Computed values

At the PBEsol ΔSCF on r2SCAN+rVV10 geometries level, a surface W atom (bonded to 10 W, and to N of the adsorbate; level with the adsorbate-free surface's top heavy atom) beside reacted N2O (split into N2 (on W) and O (on W)) on bare W(110) (coverage 0.88 per nm²) (remark: its lab check passed, but had no case like this; other products may be lower) shows a core-level W 4f7/2 binding energy (from the Fermi level, calibrated to one measured line) of 31.44 eV and a core-level W 4f7/2 binding-energy shift (relative to the substrate's own line) of 0.05 eV. At the r2SCAN ΔSCF level, a W atom (bonded to 1 O at 2.12 Å and 8 W at 2.57 to 3.19 Å; in the electrode's outer plane) in a stack of W(110)/m-HfO2(010)/W(110) MIM structure with 5.6 added oxygen atoms per nm² (remark: atoms' shifts narrowly missed their lab check; one small model of the interface) shows a core-level W 4f7/2 binding energy (from the Fermi level, calibrated to one measured line) of 30.87 eV and a core-level W 4f binding-energy shift (relative to the mean line inside the electrode) of -0.22 eV.